Calculated properties

Hg<sub>2</sub>Zn<sub>2</sub>STe<sub>3</sub>(010) surface (space group Cm), film thickness 10.8 Å
functional: r²SCAN-L
ionization energy: 5.31 eV

Ti<sub>2</sub>CuAl (space group P3m1), substitutional zinc on the aluminum site (next to 6 Al, 3 Cu and 3 Ti), substitution level 1/8
functional: DFT-PBEsol
density of states within about 0.4 eV of the Fermi level: 0.907 states/eV per atom

CaRhSn<sub>2</sub>, (001) slab, about 15 Å thick, with indium in place of the outermost tin
functional: DFT (r2SCAN)
remark: doubtful
density of states within about 0.2 eV of the Fermi level: 0.488 states/eV per atom

Sr<sub>3</sub>In<sub>7</sub>Ga<sub>4</sub> (space group P-1), neutral strontium antisite on the indium site (5-fold site), 28-atom supercell
functional: DFT-PBEsol
density of states within about 0.4 eV of the Fermi level: 0.378 states/eV per atom

tetragonal barium molybdate(VI), (001) slab, film thickness 12.6 Å
functional: DFT (r2SCAN)
ionization energy: 7.14 eV

OsOF<sub>3</sub> (space group Cmcm), freestanding sheet, 2 monolayers
functional: r²SCAN+D3(BJ)-ATM
cleavage energy: 0.43 J/m2

Au<sub>5</sub>Cu<sub>2</sub>Ni<sub>2</sub> (space group Imm2)
functional: DFT (r2SCAN)
density of states within about 0.4 eV of the Fermi level: 0.651 states/eV per atom

Sr<sub>2</sub>Ni<sub>4</sub>GeSi (space group P-3m1)
functional: hybrid DFT (HSE06)
density of states within about 0.2 eV of the Fermi level: 0.457 states/eV per atom

NiAl<sub>2</sub>O<sub>4</sub> (nickel(II) aluminate) (space group I4<sub>1</sub>/amd), substitutional iron on the aluminum site, substitution level 1/8
functional: DFT-PBEsol
substitution energy: 4.22 eV

In<sub>4</sub>S<sub>3</sub>Se<sub>3</sub> (space group C2)
functional: DFT (r2SCAN)
lattice constant a: 11.73 Å
lattice constant b: 6.765 Å
lattice constant c: 7.235 Å

PtSbSe (space group P3m1), As substituting for Sb, 1 in 9
functional: DFT-PBEsol
density of states within about 0.4 eV of the Fermi level: 0.442 states/eV per atom

MnNiGe (space group Pnma)
functional: hybrid DFT (HSE06)
density of states within about 0.4 eV of the Fermi level: 0.305 states/eV per atom
spin polarisation near the Fermi level: -4.23 %
largest spin moment on one atom: 3.813 μB

PdF<sub>4</sub> (palladium(IV) fluoride) (space group Cmce), freestanding sheet, 3 monolayers
functional: r²SCAN+D3(BJ)
calculated band gap: 0.00 eV

Mg<sub>3</sub>Al<sub>2</sub>Se<sub>6</sub> (space group R3), neutral aluminum interstitial, 33-atom supercell
functional: WC
remark: doubtful: the moment doesn't fit the electron count, so bands are partly filled on this k-mesh
net spin moment of the cell: 0.553 μB
largest spin moment on one atom: 0.067 μB

SrAgSi (space group P6<sub>3</sub>/mmc), substitutional arsenic on the silicon site, substitution level 1/8
functional: hybrid DFT (HSE06)
density of states within about 0.4 eV of the Fermi level: 0.561 states/eV per atom

Hf<sub>3</sub>TiS<sub>3</sub>Se<sub>5</sub>, freestanding sheet
functional: TM
ionization energy: 5.74 eV

MnGa<sub>2</sub>S<sub>2</sub>Se<sub>2</sub> (space group P1)
functional: DFT (r2SCAN)
lattice constant a: 5.567 Å
lattice constant b: 5.598 Å
lattice constant c: 6.543 Å

YZn<sub>2</sub>Ga<sub>2</sub>(100) surface (space group P4/nmm), film thickness 8.1 Å
functional: hybrid DFT (HSE06)
density of states within about 0.2 eV of the Fermi level: 0.347 states/eV per atom

CdHgZnS<sub>3</sub> (space group P2<sub>1</sub>)
functional: HISS
calculated smallest direct gap: 2.307 eV

LiInSe<sub>2</sub> (lithium selenoindate) (space group I4<sub>1</sub>/amd), substitutional tellurium on the selenium site, substitution level 1/16
functional: DFT-PBEsol
substitution energy: 0.74 eV

SrAg3Ga9 (space group P-1), neutral Ga vacancy (site 5 of 5), 26-atom cell
functional: DFT (r2SCAN)
density of states within about 0.4 eV of the Fermi level: 0.316 states/eV per atom

Al<sub>3</sub>B<sub>4</sub>N<sub>6</sub>As (space group R3m)
functional: DFT (r2SCAN)
density of states within about 0.4 eV of the Fermi level: 0.052 states/eV per atom

triclinic SiSbTe2S (space group #1)
functional: rev-vdW-DF2
energy of formation: -0.22 eV/atom

RbKAlF<sub>5</sub> (space group Pmmm), substitutional oxygen on the fluorine site (2-fold site), substitution level 1/20
functional: LC-ωPBE
calculated gap between filled and empty levels: 9.763 eV
net spin moment of the cell: 1 μB
largest spin moment on one atom: 0.818 μB